First-principles data

crystal; symmetry; system; method; computed energy band gap [eV]
NaAgSe; Cmme; -; HSE; 2.85
C₁₂H₈Br₂AuN₄; P1̄; 7.5 GPa; r2SCAN+D3(BJ); 0.00